Simulation summary

Compound	Case	Theory	Remark	Result
aqueous-phase acidic Si–Br hydrolysis with H3O⁺ in a SiH2(SiH3)–Br cluster representing silicon after halogen etching	with 3 extra explicit water molecules and 1 M etchant, via an associative route	DLPNO-CCSD(T)/CBS//B3LYP-D4 plus ωB97M-V/SMD solvation	this method missed its lab check; probably too high, as the hydronium must stay beside the bond	Gibbs energy of the reactant complex relative to the separated reactants (25 °C) 39.1 kJ/mol; Gibbs energy of the intermediate relative to the separated reactants (adduct, 25 °C) 57.2 kJ/mol; Gibbs energy of the second transition state relative to the separated reactants (Si-Br breaks and H transfer, 25 °C) 67.0 kJ/mol; Gibbs energy of the product complex relative to the separated reactants (25 °C) 56.8 kJ/mol
two-HF pathway for Si–O cleavage in the Si(OSiH3)2(OH)-OSiH3 model of SiO2 in aqueous solution	3 extra explicit H2O, [preassociated etchant] = 1 M, associative mechanism	LC-ωPBE-D3(BJ)/SMD//B3LYP-D4	this method missed its lab check	Gibbs energy of the reactant complex relative to the separated reactants (25 °C) 30.1 kJ/mol; Gibbs energy of the first transition state relative to the separated reactants (Si-F forms, 25 °C) 69.4 kJ/mol; Gibbs energy of the first intermediate relative to the separated reactants (adduct, 25 °C) 54.8 kJ/mol; Gibbs energy of the second intermediate relative to the separated reactants (adduct, 25 °C) 50.6 kJ/mol; Gibbs energy of the product complex relative to the separated reactants (25 °C) 28.4 kJ/mol
In–N bond cleavage in In(OH)F(H2O)-NHIn(OH)2(H2O) (a cluster model of InN) by OH⁻ in aqueous solution	3 additional explicit water molecules, 1 M etchant, hydrolysis	PBE0-D3(BJ)/SMD//B3LYP-D4	this method missed its lab check; includes the metal's uptake of water; the metal may hold too few waters; forms with a further bridge, which can be much lower, were left out	Gibbs energy of the reactant complex relative to the separated reactants (25 °C) -44.1 kJ/mol; Gibbs energy of the transition state relative to the separated reactants (In-N breaks, 25 °C) 14.2 kJ/mol; Gibbs energy of the product complex relative to the separated reactants (25 °C) -32.0 kJ/mol
hydrolysis of the Ge–H bond of GeH3-H in water	direct pathway with no adduct intermediate, in pure water, 3 extra water molecules treated explicitly	ωB97M-V/SMD//B3LYP-D4	this method missed its lab check	Gibbs energy of the reactant complex relative to the separated reactants (25 °C) 18.4 kJ/mol; Gibbs energy of the transition state relative to the separated reactants (Ge-O forms, Ge-H breaks and 4 H transfers, 25 °C) 187.8 kJ/mol; Gibbs energy of the product complex relative to the separated reactants (25 °C) 16.4 kJ/mol
Hf–O bond cleavage in Hf(OH)3-OHf(OH)3 (a cluster model of HfO2) by HF2⁻ in aqueous solution	1 further explicit water, etchant at 1 mol/L, a path on which the metal first binds the new group	ωB97M-V/SMD//B3LYP-D4	this method missed its lab check; includes the metal's uptake of water; the metal may hold too few waters; with so few waters the separated reactants lie too high, so the etchant seems too reactive; forms with a further bridge, which can be much lower, were left out	Gibbs energy of the reactant complex relative to the separated reactants (25 °C) -7.2 kJ/mol; Gibbs energy of the first intermediate relative to the separated reactants (with the bond whole and a new group other than water on the metal, 25 °C) -76.0 kJ/mol; Gibbs energy of the second transition state relative to the separated reactants (Hf-F forms, 25 °C) -53.3 kJ/mol; Gibbs energy of the second intermediate relative to the separated reactants (with the bond whole and a new group other than water on the metal, 25 °C) -136.9 kJ/mol; Gibbs energy of the third transition state relative to the separated reactants (H transfer, 25 °C) -84.3 kJ/mol; Gibbs energy of the third intermediate relative to the separated reactants (with the bond whole and a new group other than water on the metal, 25 °C) -145.9 kJ/mol
aqueous cleavage of the Ge-Si bond of GeH-Si at a corner of a ten-atom cage cut from silicon and capped with H, as on a (111) face, with Si elsewhere (a cluster model of SiGe) by HF2⁻	3 additional explicit water molecules, 1 M etchant, direct pathway without adduct formation	PBE0-D3(BJ)/SMD//B3LYP-D4	this method missed its lab check	Gibbs energy of the reactant complex relative to the separated reactants (25 °C) 29.3 kJ/mol; Gibbs energy of the transition state relative to the separated reactants (Ge-F forms, Ge-Si breaks and H transfer, 25 °C) 178.1 kJ/mol; Gibbs energy of the product complex relative to the separated reactants (25 °C) 70.7 kJ/mol
oxidation of the Si-Si bond in the silicon cluster model Si(SiH3)2(OH)-SiH3 by H2O2 in aqueous solution	stepwise oxidative pathway, 1 M etchant, 6 added explicit waters	r2SCAN-D4/SMD//B3LYP-D4	this method missed its lab check	Gibbs energy of the reactant complex relative to the separated reactants (25 °C) 15.0 kJ/mol; Gibbs energy of the first transition state relative to the separated reactants (Si-O forms and 2 H transfers, 25 °C) 66.8 kJ/mol; Gibbs energy of the intermediate relative to the separated reactants (adduct, 25 °C) 68.4 kJ/mol; Gibbs energy of the second transition state relative to the separated reactants (Si-O forms, Si-Si breaks, O-O breaks and 2 H transfers, 25 °C) 47.5 kJ/mol; Gibbs energy of the product complex relative to the separated reactants (25 °C) -488.4 kJ/mol
aqueous cleavage of the Si-N bond of Si(NH2)2(OH)-NHSiH3 (a cluster model of silicon nitride) by water (helped by acetic acid)	with 3 extra explicit water molecules and 1 M etchant, via an associative route	r2SCAN-D4/SMD//B3LYP-D4	this method missed its lab check	Gibbs energy of the reactant complex relative to the separated reactants (25 °C) -4.3 kJ/mol; Gibbs energy of the first transition state relative to the separated reactants (Si-O forms, 25 °C) 14.1 kJ/mol; Gibbs energy of the first intermediate relative to the separated reactants (adduct, 25 °C) 2.1 kJ/mol; Gibbs energy of the second intermediate relative to the separated reactants (adduct, 25 °C) -12.0 kJ/mol; Gibbs energy of the third transition state relative to the separated reactants (2 H transfers, 25 °C) -14.6 kJ/mol; Gibbs energy of the third intermediate relative to the separated reactants (adduct, 25 °C) -51.3 kJ/mol
the aqueous cleavage of the Si-Br bond of Si(SiH3)3-Br (a cluster model of silicon after a halogen's etch) by OH⁻	3 further explicit waters, etchant at 1 mol/L, direct path with no adduct	r2SCAN-D4/SMD//B3LYP-D4	this method missed its lab check	Gibbs energy of the reactant complex relative to the separated reactants (25 °C) 40.1 kJ/mol; Gibbs energy of the product complex relative to the separated reactants (25 °C) -84.4 kJ/mol
Si–H oxidation reaction of SiF3-H with the HO2⁻ ion in aqueous solution	stepwise oxidative pathway, 1 M etchant, 3 added explicit waters	LC-ωPBE-D3(BJ)/SMD//B3LYP-D4	this method missed its lab check	Gibbs energy of the reactant complex relative to the separated reactants (25 °C) 16.6 kJ/mol; Gibbs energy of the intermediate relative to the separated reactants (adduct, 25 °C) -60.0 kJ/mol; Gibbs energy of the second transition state relative to the separated reactants (H-O forms, Si-H breaks and O-O breaks, 25 °C) 36.0 kJ/mol; Gibbs energy of the product complex relative to the separated reactants (25 °C) -519.9 kJ/mol
Si–O bond cleavage in Si(OH)F2-OSiH3 (SiO2 cluster model) by HF with HCl in aqueous solution	3 extra explicit H2O, [preassociated etchant] = 1 M, associative mechanism	DLPNO-CCSD(T)/CBS//B3LYP-D4 plus ωB97M-V/SMD solvation	this method missed its lab check	Gibbs energy of the reactant complex relative to the separated reactants (25 °C) 21.0 kJ/mol; Gibbs energy of the first transition state relative to the separated reactants (Si-F forms and H transfer, 25 °C) 50.3 kJ/mol; Gibbs energy of the intermediate relative to the separated reactants (adduct, 25 °C) 27.2 kJ/mol; Gibbs energy of the second transition state relative to the separated reactants (Si-O breaks and H transfer, 25 °C) 36.2 kJ/mol; Gibbs energy of the product complex relative to the separated reactants (25 °C) 12.3 kJ/mol
HF-facilitated reaction of water with SiH(SiH3)2-SiH3 (a silicon cluster model) that breaks the Si–Si bond in aqueous solution	3 additional explicit water molecules, 1 M etchant, direct pathway without adduct formation	ωB97M-V/C-PCM//B3LYP-D4	this method missed its lab check	Gibbs energy of the reactant complex relative to the separated reactants (25 °C) 35.2 kJ/mol; Gibbs energy of the transition state relative to the separated reactants (Si-O forms, Si-Si breaks and 5 H transfers, 25 °C) 166.7 kJ/mol; Gibbs energy of the product complex relative to the separated reactants (25 °C) -23.1 kJ/mol
the aqueous cleavage of the Si-N bond of Si(OH)3-N(CH3)2 (a cluster model of SiCN) by HF with H3O⁺	3 further explicit waters, etchant at 1 mol/L, its parts already together, associative path	LC-ωPBE-D3(BJ)/SMD//B3LYP-D4	this method missed its lab check	Gibbs energy of the reactant complex relative to the separated reactants (25 °C) -39.0 kJ/mol; Gibbs energy of the first transition state relative to the separated reactants (Si-F forms and H transfer, 25 °C) -15.8 kJ/mol; Gibbs energy of the intermediate relative to the separated reactants (adduct, 25 °C) -70.3 kJ/mol; Gibbs energy of the second transition state relative to the separated reactants (Si-N breaks and H transfer, 25 °C) -29.5 kJ/mol; Gibbs energy of the product complex relative to the separated reactants (25 °C) -124.9 kJ/mol
aqueous cleavage of the B-O bond of B(OH)2-OSi(OH)3 (a cluster model of borosilicate glass) by OH⁻ with N(CH3)4⁺	3 extra explicit H2O, [preassociated etchant] = 1 M, associative mechanism	r2SCAN-D4/SMD//B3LYP-D4	this method missed its lab check	Gibbs energy of the reactant complex relative to the separated reactants (25 °C) -34.3 kJ/mol; Gibbs energy of the first transition state relative to the separated reactants (B-O forms and H transfer, 25 °C) 0.4 kJ/mol; Gibbs energy of the intermediate relative to the separated reactants (adduct, 25 °C) -34.2 kJ/mol; Gibbs energy of the second transition state relative to the separated reactants (B-O breaks, 25 °C) -0.7 kJ/mol; Gibbs energy of the product complex relative to the separated reactants (25 °C) -36.7 kJ/mol
the aqueous oxidation of the Ga-P bond of Ga(OH)2(H2O)-PH2 (a cluster model of GaP) by Br2	3 further explicit waters, etchant at 1 mol/L, multistep oxidation	PBE0-D3(BJ)/SMD//B3LYP-D4	this method missed its lab check; includes the metal's uptake of water; the metal may hold too few waters	Gibbs energy of the reactant complex relative to the separated reactants (25 °C) 1.1 kJ/mol; Gibbs energy of the first intermediate relative to the separated reactants (with the bond whole and no new group other than water on the metal after the oxidant has split, 25 °C) -147.3 kJ/mol; Gibbs energy of the second intermediate relative to the separated reactants (with the bond whole and no new group other than water on the metal after the oxidant has split, 25 °C) -171.6 kJ/mol; Gibbs energy of the third intermediate relative to the separated reactants (with the bond whole and a new group other than water on the metal after the oxidant has split, 25 °C) -175.1 kJ/mol; Gibbs energy of the fourth transition state relative to the separated reactants (Ga-P breaks, 25 °C) -162.8 kJ/mol; Gibbs energy of the product complex relative to the separated reactants (25 °C) -276.7 kJ/mol
Si–N bond cleavage by aqueous OH⁻ in the silicon nitride cluster model Si(NH2)2F-NHSiH3	no further explicit waters, etchant at 1 mol/L, associative path	r2SCAN-D4/SMD//B3LYP-D4	this method missed its lab check; with so few waters the separated reactants lie too high, so the etchant seems too reactive	Gibbs energy of the reactant complex relative to the separated reactants (25 °C) -6.8 kJ/mol; Gibbs energy of the first transition state relative to the separated reactants (Si-O forms, 25 °C) 30.0 kJ/mol; Gibbs energy of the intermediate relative to the separated reactants (adduct, 25 °C) -47.4 kJ/mol; Gibbs energy of the second transition state relative to the separated reactants (Si-N breaks and H transfer, 25 °C) 17.7 kJ/mol; Gibbs energy of the product complex relative to the separated reactants (25 °C) -60.6 kJ/mol
the aqueous oxidation of the Si-Si bond of SiH(SiH3)2-SiH3 (a cluster model of silicon) by H2O2 with F⁻	3 further explicit waters, etchant at 1 mol/L, its parts already together, multistep oxidation	PBE0-D3(BJ)/SMD//B3LYP-D4	this method missed its lab check	Gibbs energy of the reactant complex relative to the separated reactants (25 °C) 25.3 kJ/mol; Gibbs energy of the intermediate relative to the separated reactants (with the bond whole, 25 °C) 71.6 kJ/mol; Gibbs energy of the second transition state relative to the separated reactants (Si-O forms, Si-Si breaks, O-O breaks and H transfer, 25 °C) 94.8 kJ/mol; Gibbs energy of the product complex relative to the separated reactants (25 °C) -435.3 kJ/mol
aqueous TiF3-OTi(OH)3 + H3PO4 reaction (Ti–O cleavage, TiO2 cluster model)	1 M etchant, 3 more waters treated explicitly, bond from the metal to the incoming group forms first	ωB97M-V/SMD//B3LYP-D4	this method missed its lab check; includes the metal's uptake of water; the metal may hold too few waters; forms with a further bridge, which can be much lower, were left out	Gibbs energy of the reactant complex relative to the separated reactants (25 °C) -8.3 kJ/mol; Gibbs energy of the first transition state relative to the separated reactants (Ti-O forms and H transfer, 25 °C) 4.0 kJ/mol; Gibbs energy of the first intermediate relative to the separated reactants (with the bond whole and a new group other than water on the metal, 25 °C) -30.0 kJ/mol; Gibbs energy of the second transition state relative to the separated reactants (H transfer, 25 °C) -17.0 kJ/mol; Gibbs energy of the second intermediate relative to the separated reactants (with the bond whole and a new group other than water on the metal, 25 °C) -23.0 kJ/mol; Gibbs energy of the third transition state relative to the separated reactants (Ti-O breaks, 25 °C) 7.2 kJ/mol
aqueous cleavage of the Si-O bond of Si(OSiH3)2(OH)-OSiH3 (a cluster model of SiO2) by water (helped by NH4⁺)	with 3 extra explicit water molecules and 1 M etchant, via an associative route	ωB97M-V/SMD//B3LYP-D4	this method missed its lab check	Gibbs energy of the reactant complex relative to the separated reactants (25 °C) 25.2 kJ/mol; Gibbs energy of the first intermediate relative to the separated reactants (adduct, 25 °C) 87.9 kJ/mol; Gibbs energy of the second intermediate relative to the separated reactants (adduct, 25 °C) 78.6 kJ/mol; Gibbs energy of the product complex relative to the separated reactants (25 °C) 35.0 kJ/mol
Si-N bond scission by aqueous H3PO4 in Si(NH2)2F-NHSiH3 (a model cluster for Si3N4)	no further explicit waters, etchant at 1 mol/L, associative path	LC-ωPBE-D3(BJ)/SMD//B3LYP-D4	this method missed its lab check	Gibbs energy of the reactant complex relative to the separated reactants (25 °C) -9.8 kJ/mol; Gibbs energy of the first transition state relative to the separated reactants (Si-O forms, 25 °C) -3.1 kJ/mol; Gibbs energy of the first intermediate relative to the separated reactants (adduct, 25 °C) -49.7 kJ/mol; Gibbs energy of the second transition state relative to the separated reactants (H transfer, 25 °C) -38.7 kJ/mol; Gibbs energy of the second intermediate relative to the separated reactants (adduct, 25 °C) -59.7 kJ/mol; Gibbs energy of the third transition state relative to the separated reactants (Si-N breaks, 25 °C) -21.6 kJ/mol
the aqueous oxidation of the Ge-H bond of GeH(GeH3)F-H (a cluster model of germanium) by HO2⁻	3 further explicit waters, etchant at 1 mol/L, multistep oxidation	PBE0-D3(BJ)/SMD//B3LYP-D4	this method missed its lab check	Gibbs energy of the reactant complex relative to the separated reactants (25 °C) 23.8 kJ/mol; Gibbs energy of the first transition state relative to the separated reactants (Ge-O forms and 2 H transfers, 25 °C) 26.6 kJ/mol; Gibbs energy of the intermediate relative to the separated reactants (adduct, 25 °C) -7.7 kJ/mol; Gibbs energy of the second transition state relative to the separated reactants (H-O forms, Ge-H breaks and O-O breaks, 25 °C) 92.5 kJ/mol; Gibbs energy of the product complex relative to the separated reactants (25 °C) -378.0 kJ/mol
aqueous Si-O bond rupture in the Si(NH2)2(OH)-OSiH3 cluster model of Si oxynitride with OH⁻ as the etching species	with 3 extra explicit water molecules and 1 M etchant, via an associative route	LC-ωPBE-D3(BJ)/SMD//B3LYP-D4	this method missed its lab check	Gibbs energy of the reactant complex relative to the separated reactants (25 °C) -4.8 kJ/mol; Gibbs energy of the first transition state relative to the separated reactants (Si-O forms and H transfer, 25 °C) 55.8 kJ/mol; Gibbs energy of the intermediate relative to the separated reactants (adduct, 25 °C) 21.1 kJ/mol; Gibbs energy of the second transition state relative to the separated reactants (Si-O breaks, 25 °C) 41.0 kJ/mol; Gibbs energy of the product complex relative to the separated reactants (25 °C) 14.4 kJ/mol
HF-assisted hydrolysis of the B–F bond of [B(OH)F2-F]⁻ in aqueous solution	microsolvated by 3 additional H2O, c(etchant) = 1 mol/L, dissociative path	r2SCAN-D4/SMD//B3LYP-D4	this method missed its lab check	Gibbs energy of the reactant complex relative to the separated reactants (25 °C) 12.0 kJ/mol; Gibbs energy of the first transition state relative to the separated reactants (B-F breaks and H transfer, 25 °C) 66.0 kJ/mol; Gibbs energy of the intermediate relative to the separated reactants (with the bond broken and nothing in its place, 25 °C) 62.7 kJ/mol; Gibbs energy of the product complex relative to the separated reactants (25 °C) 24.7 kJ/mol
aqueous reaction Si(CH3)3-OSi(CH3)3 + H3O⁺ (acid hydrolysis of the Si-O bond)	3 additional explicit water molecules, 1 M etchant, direct pathway without adduct formation	r2SCAN-D4/SMD//B3LYP-D4	this method missed its lab check; probably too high, as the hydronium must stay beside the bond	Gibbs energy of the reactant complex relative to the separated reactants (25 °C) 25.7 kJ/mol; Gibbs energy of the product complex relative to the separated reactants (25 °C) 41.0 kJ/mol